First-principles data

Task: estimate the rev-vdW-DF2 result for AlH2(CH3)(ads) → AlH2(ads) + CH3(ads) on Ni2Al3(10-11) with Al termination.
Answer: stretched Al-C bond length in the TS geometry (bond breaking) 2.35 Å, modulus of the imaginary harmonic frequency of the transition structure on a rigid slab 62 cm^-1, q_ads(TS), net Bader charge -0.99 e and ZPVE correction to the forward barrier height -0.02 eV

Task: estimate the rev-vdW-DF2 result for the reaction Al(C2H5)2(acac)* → Al(C2H5)(acac)* + C2H5* on Al/Ru-terminated RuAl(110) (acac: acetylacetonate).
Answer: stretched Al-C bond length in the TS geometry (bond breaking) 2.60 Å, modulus of the imaginary harmonic frequency of the transition structure on a rigid slab 122 cm^-1, q_ads(TS), net Bader charge -0.95 e and ZPVE correction to the forward barrier height -0.03 eV